Simulation summary

Task: estimate the r2SCAN molecular dynamics result for one impact of a neutral 14.3 eV Xe atom on clean Pt(111) (polar angle of incidence 45°, impact parameters of 0.89 Å and 1.11 Å with respect to two first-layer Pt atoms, surface temperature 0 K, depth counted downward from the top host atom) (remark: one trajectory, not a mean).
Answer: potential energy change ΔV at 87.8 fs along the trajectory 6.78 eV, potential energy change ΔV at 95.7 fs along the trajectory 4.10 eV, potential energy change ΔV at 140.4 fs along the trajectory 3.79 eV, potential energy change ΔV at 182.4 fs along the trajectory 4.65 eV, potential energy change ΔV at 203.4 fs along the trajectory 4.19 eV and potential energy change ΔV at 245.5 fs along the trajectory 4.46 eV

Q: What does r2SCAN molecular dynamics give for one impact of a neutral 25 eV Ar atom on (100) surface of silicon, initially bare with p(2×2) buckled dimers, after addition of 10.2 chlorine atoms per square nanometer (incident along the normal, aimed at a point 0.1 Å from the middle of the widest gap between the top atoms, on a line that passes 0.29 Å from Cl 1.1 Å below the top and 0.60 Å from Si 3.0 Å below the top, slab at 0 K, depths below the host's highest atom, negative above it) (remark: one trajectory, not a mean)?
A: The potential energy change ΔV at 60.1 fs along the trajectory is 7.36 eV, the potential energy change ΔV at 91.1 fs along the trajectory is 12.66 eV, the potential energy change ΔV at 164.9 fs along the trajectory is 15.36 eV, the potential energy change ΔV at 200.9 fs along the trajectory is 15.43 eV, the potential energy change ΔV at 236.9 fs along the trajectory is 13.40 eV and the potential energy change ΔV at 308.9 fs along the trajectory is 13.11 eV.